Calculated properties

| Crystal | System | Theory | Remark | Result |
|---|---|---|---|---|
| slab model of the monoclinic Hf₀.₅Zr₀.₅O₂ (011) surface (P21/c, free-standing, 8 cation layers) | alternating Hf and Zr planes, 1×2 supercell, clean surfaces | r2SCAN+rVV10 | not checked against measurements | surface energy (mean of both faces) 1.89 J/m2; energy relative to the bulk monoclinic (P21/c) phase 553.7 meV per cation; magnitude of the difference between its faces' vacuum levels 0.00 eV |
| a free-standing (-111) film of 5 cation layers cut from monoclinic (P21/c) ZrO2 | in-plane lattice relaxed, with areas as cut, bare | r2SCAN on r2SCAN+rVV10 geometries | not checked against measurements | surface energy (mean of both faces) 1.12 J/m2; energy relative to the bulk monoclinic (P21/c) phase 311.4 meV per cation; magnitude of the difference between its faces' vacuum levels 0.00 eV |
| slab model of the monoclinic HfO₂ (010) surface (P21/c, free-standing, 6 cation layers) | under -3% biaxial strain, clean surfaces | r2SCAN on r2SCAN+rVV10 geometries | not checked against measurements | surface energy (mean of both faces, relative to the equally strained crystal) 1.57 J/m2; energy relative to the bulk monoclinic (P21/c) phase without strain 476.7 meV per cation; energy of the equally strained crystal that it was cut from relative to the bulk monoclinic (P21/c) phase without strain 70.5 meV per cation; magnitude of the difference between its faces' vacuum levels 0.00 eV |